r²SCAN predicts that tetragonal yttrium iron carbide YFeC in P42/mmc has a magnetic moment of 0.00 μB/atom. r2SCAN+rVV10 gives monoclinic potassium sodium lead chloride KNaPbCl6 in P21 a magnetic moment of 0.00 μB/atom. r2SCAN+D4 predicts that anorpiment (As2S3) in P-1 has a magnetic moment of 0.00 μB/atom. r2SCAN+U gives monoclinic potassium iron oxide K2Fe6O9 in C2 a magnetic moment of 0.00 μB/atom. GGA-PBE gives tetragonal YB2Br in I4/mmm a magnetic moment of 0.00 μB/atom. r2SCAN+rVV10 gives SnBr2 in C2221 a magnetic moment of 0.00 μB/atom. r2SCAN+rVV10 predicts that Ba2MgMoO6 in R-3m has a magnetic moment of 0.00 μB/atom. r²SCAN predicts that orthorhombic cesium nickel platinum oxide Cs4Ni3PtO8 in Amm2 (remark: the magnetic order is undecided) has a magnetic moment of 0.00 μB/atom. r²SCAN predicts that monoclinic zinc tantalum oxide Zn3Ta2O8 in C2/c has a magnetic moment of 0.00 μB/atom. r2SCAN+U predicts that MnFe4O8 in C2/m has a magnetic moment of 0.23 μB/atom. r2SCAN+D4 predicts that monoclinic TaTeI3 in C2/m has a magnetic moment of 0.01 μB/atom. r2SCAN+rVV10 predicts that NaLi2AlF6 in R3 has a magnetic moment of 0.00 μB/atom. r²SCAN gives Na2ZnSn5 in C2 a magnetic moment of 0.00 μB/atom. r²SCAN predicts that hexagonal lutetium zinc silicide LuZnSi in P-6m2 has a magnetic moment of 0.00 μB/atom. GGA-PBE predicts that orthorhombic lutetium copper sulfide LuCuS2 in Pnma has a magnetic moment of 0.00 μB/atom. r2SCAN+U gives triclinic barium strontium cobalt oxide BaSr3Co4O12 in P-1 a magnetic moment of 0.63 μB/atom.